| crystal | case | functional | remark | result |
|---|---|---|---|---|
| near-interfacial V_O defect with one S atom added, a-SiO2 on a-InGaZnO4, model #2 | z = 1.3 Å into amorphous InGaZnO4, with z = 0 at interface 2 | TASK | one site in one model; a metastable level in HSE06; includes a wider rearrangement of the stack; an unsure charge correction; its depth differs with its charge; the same calculation in HSE06 missed its lab check | Fermi level above the amorphous InGaZnO4 VBM at which charge states +4 and +3 have equal formation energy 1.40 eV |
| missing O atom near the interface of amorphous Al2O3 with amorphous InGaZnO4 | layer: amorphous InGaZnO4, distance from interface 2: 6.6 Å, bonded atoms: 2 Ga + 1 In + 1 Zn | TASK | one site in one model; the glass itself may hold the carrier; includes a wider rearrangement of the stack; not converged with the cell's size; a lower structure may be missing; the same calculation in HSE06 missed its lab check | Fermi level above the amorphous InGaZnO4 VBM at which charge states +2 and 0 have equal formation energy 1.94 eV |